DFT results

orthorhombic CaYAg2Ga4 [Amm2] by PET-MAD-S 1.6 (machine-learned potential) => VRH shear modulus G 42.33 GPa, E_VRH 106.3 GPa, isotropic Poisson ratio (VRH) 0.256, polycrystalline longitudinal sound velocity 4.412 km/s, polycrystalline transverse sound velocity 2.528 km/s, θ_D from elastic constants 310.4 K
monoclinic Fe2Pt [C2/m] by DFT-r2SCAN (remark: doubtful: the cells may differ in a second way, such as a distortion that only some of them made, so their differences needn't come from the stated change) => electronic density of states near the Fermi level (within about 0.2 eV) 0.653 states/eV per atom, spin polarization around the Fermi energy -58.14 %
hexagonal CaCo5 [P6/mmm] by PET-OMat-S (machine-learned potential) => volume 14.0 Å3/atom
trigonal AgIrS2 [P-3m1] by evGW0@PBEsol => theoretical bandgap 0.87 eV
V2Fe3Co [P63/mmc] by MACE-MPA-0 (machine-learned potential) => lowest zone-centre optic mode frequency (negative when imaginary) 66.45 1/cm
rhombohedral NbCo3NiAg [R3m], at a pressure of 2 GPa by DFT-HSE06 => theoretical bandgap 0.00 eV
rhombohedral LaInS2 [R-3m], at a pressure of 1 GPa by DFT-HSE06 => theoretical minimum vertical band gap 2.607 eV, directionally averaged hole effective mass (harmonic mean) 0.335 m₀
tetragonal CsNa2PO4 [I-42m], at the lattice parameters of CsNa2VO4 by DD-RSH-CAM => theoretical bandgap 8.08 eV
orthorhombic Na2SnBr4 [Cmmm] by PET-OMat-S (machine-learned potential) (remark: without LO-TO splitting) => ω_max(Γ) 171 1/cm
triclinic Mg3Y2CuAu [P1] by DFT-HSE06 (remark: doubtful: it includes the strain energy of another functional's geometry) => energy relative to the ordered Amm2 structure 0.747 meV per atom
monoclinic Au2CO3 [P21/m] by TASK => average electron effective mass 0.92 m₀
Hf4Ru5Zn [P4/mmm] by optB88-vdW => formation enthalpy -0.71 eV per atom
rhombohedral Pb2Hf7O16 [R-3], +5.4% shear, axes [1-100] and [0001] by PET-MAD-S 1.6 (machine-learned potential) => elastic strain energy 10.64 meV per atom, tangential stress 4.991 GPa
RbCdSbCl6 [P312] by MACE-MPA-0 (machine-learned potential) => elastic modulus C44 4.21 GPa, isotropic Poisson ratio (VRH) 0.328, polycrystalline longitudinal sound velocity 2.494 km/s, polycrystalline transverse sound velocity 1.263 km/s, θ_D from elastic constants 128.9 K
orthorhombic W2CoAg [Pmm2], at a pressure of 8 GPa by DFT-r2SCAN => lattice parameter along the a axis 2.675 angstrom, unit cell dimension b 4.372 angstrom, c-axis length 4.840 angstrom, D_calc 15.68 g/cm³, nearest-neighbor distance averaged over all atoms 2.661 angstrom, minimum first-shell distance around Ag 2.652 angstrom
LaFe3Ge2 [P63/mmc], spins ferromagnetic by DFT-r2SCAN => lattice parameter along the a axis 4.062 angstrom, c-axis length 14.48 angstrom, D_calc 7.249 g/cm³, nearest-neighbor distance averaged over all atoms 2.560 angstrom
trigonal Mo4TiSSe9 [P3m1] by DFT (LDA) => electronic density of states near the Fermi level (within about 0.4 eV) 0.554 states/eV per atom
trigonal MoPd3Si5 [P3m1] by DFT-PBEsol => elastic modulus C33 211.7 GPa, elastic modulus C44 19.34 GPa, isotropic Poisson ratio (VRH) 0.434, polycrystalline longitudinal sound velocity 5.244 km/s, polycrystalline transverse sound velocity 1.794 km/s, θ_D from elastic constants 241.3 K
U2PdC2 [I4/mmm] by DFT-r2SCAN => magnetic moment 0.69 Bohr magnetons per atom
Hf3PbO [Cmcm], -3% biaxial strain in the (010) plane by PET-OMAD-S (machine-learned potential) => volume 17.3 Å3/atom
orthorhombic CdGe2ZnO4 [Cmmm] by SevenNet-0 (machine-learned potential) (remark: without LO-TO splitting) => ω_max(Γ) 501 1/cm
rhombohedral Nb7Ni [R-3m], at the lattice parameters of Nb7Pt by HSEsol => theoretical bandgap 0.00 eV
beta1-Cu3Al, under biaxial strain of -0.75% in the (110) plane by DFT-r2SCAN => electronic density of states near the Fermi level (within about 0.2 eV) 0.252 states/eV per atom, average Fermi velocity 12.31 10⁵ m/s, elastic strain energy 1.501 meV per atom, avg. in-plane stress (+ = tension) -2.389 GPa
monoclinic C2H4Sb4 [P21/c], under biaxial strain of +1% in the (010) plane by HSE06+D3(BJ) => electronic density of states near the Fermi level (within about 0.4 eV) 0.119 states/eV per atom